When a neutral platinum monovacancy (V$_{Pt}$) (site 1 of 3) in yttrium platinum aluminum germanide (Y$_2$Pt$_4$Al$_3$Ge) in No. 115 (30-atom simulation cell) is calculated with HSE06 hybrid DFT, the density of states within about 0.4 eV of the Fermi energy is 0.363 states/eV per atom.
When a sulfur dopant on a nitrogen site (S$_{N}$) (next to 3 Ta and 3 Ti) in titanium tantalum tungsten nitride (Ti$_2$TaW$_2$N$_5$) in No. 156 (on 1 of 20 sublattice sites) is calculated with HSE06 hybrid DFT, the density of states within about 0.4 eV of the Fermi energy is 0.308 states/eV per atom.
When Ag$_3$Cu$_2$ intermetallic in No. 99 is calculated with r2SCAN+SOC, the density of states within about 0.4 eV of the Fermi energy is 0.272 states/eV per atom.
When neutral antisite iron on the rhodium sublattice (Fe$_{Rh}$) in Fe$_4$Rh$_4$Ni$_5$ intermetallic in No. 2 (26-atom simulation cell) is calculated with r2SCAN+rVV10, the density of states within about 0.4 eV of the Fermi energy is 0.661 states/eV per atom, the spin polarisation near the Fermi level is -40.85 %, the total magnetization of the cell is 41.01 μ_B and the largest local spin magnetic moment μ$_{spin}$ is 3.275 μ_B.
When Ca$_2$MgZn$_4$Al$_3$ intermetallic in No. 21 is calculated with r2SCAN meta-GGA, the density of states within about 0.4 eV of the Fermi energy is 0.401 states/eV per atom.
We ran r2SCAN meta-GGA on V$_5$W$_4$ intermetallic in No. 164 and found that its density of states within about 0.4 eV of the Fermi energy is 0.958 states/eV per atom.
When a gallium dopant on an indium site (Ga$_{In}$) in Ti$_5$In$_3$ intermetallic in No. 193 (on 1 of 12 sublattice sites) is calculated with rMS-RPBEl, the density of states within about 0.4 eV of the Fermi energy is 1.116 states/eV per atom.
When a neutral Co-on-Ir antisite in IrCo3Si2 in Pmc21 (24-atom cell) is calculated with HSE06 hybrid DFT, the density of states within about 0.4 eV of the Fermi energy is 0.215 states/eV per atom, the spin polarisation near the Fermi level is 2.83 %, the total magnetization of the cell is 14.72 μ_B and the largest local spin magnetic moment μ$_{spin}$ is 1.766 μ_B.